DFT results

When orthorhombic Cu$_{11}$Ga$_3$ (space group Amm2) is calculated with r2SCAN meta-GGA, the CIELAB lightness L* is 88, the a* value is 2, the CIELAB b* is 21 and the colour coordinate C* (CIELAB) is 21.
We ran r2SCAN meta-GGA on monoclinic Sc$_2$Zr$_3$Co$_2$ (space group C2/m) and found that its shortest Zr–Co distance is 2.60 angstrom and its shortest Sc–Co distance is 2.69 angstrom.
When tin-119 Mössbauer spectra of A15 Ta$_3$Sn is calculated with r2SCAN meta-GGA, the isomer shift at Sn nuclei (CaSnO$_3$ or SnO$_2$ standard) is 1.25 mm/s and the Sn Mössbauer ΔE$_Q$ is 0.00 mm/s.
We ran HSE06 hybrid DFT on monoclinic Na$_2$CeCdSe$_4$ (space group P2/m) and found that its calculated min. direct gap is 1.51 eV, its calculated E$_g$^SOC is 1.40 eV and its calculated lowest direct bandgap including spin-orbit interaction is 1.40 eV.
We ran r²SCAN+rVV10 on tetragonal Hf$_3$Se$_2$ (space group I4/mmm) and found that its reflectivity at 450 nm is 35 %, its reflectivity at 550 nm is 35 %, its reflectivity at 633 nm is 41 % and its reflectivity at 650 nm is 41 %.
When TiIrSe4 (space group C2/m) is calculated with r²SCAN+rVV10, the ε$_1$ at 633 nm is 6.7 and the imaginary part of the dielectric function at 633 nm is 13.
We ran r2SCAN meta-GGA on orthorhombic Ca$_3$Ga$_2$Si (space group Pnma) and found that its average Bader charge of Ca is 1.33 e, its average Bader charge of Ga is -1.36 e and its average Bader charge of Si is -1.28 e.
We ran r²SCAN+rVV10 on tetragonal Nd$_2$Sb (space group I4/mmm) and found that its worst-axis ρ$_{0λ}$ is 37.4 ×10⁻¹⁶ Ω m² and its current spin polarization is 28 %.